Calculated properties

Within DFT-PBE, a Ru2GeSi(001) slab in P21 (14.5 Å film) is found to have a surface energy of 2.10 J/m^2.
Within DFT (r2SCAN), CuNbO3 in R-3c is found to have a formation energy per atom of -2.15 eV atom⁻¹.
Within DFT-PBE, HfNb5N6 in P-6m2 is found to have a formation energy per atom of -1.22 eV atom⁻¹.
Within DFT-PBEsol, a neutral vacant Y site in YScFe4 in F-43m (24-atom cell) is found to have a mean density of states in a window of roughly ±0.4 eV centred on E_F of 1.044 states/eV per atom, a spin polarisation of the electronic states near the Fermi level of -18.65 %, a total spin magnetic moment of the cell of 22.43 Bohr magnetons and a largest local spin magnetic moment μ_spin of 1.795 Bohr magnetons.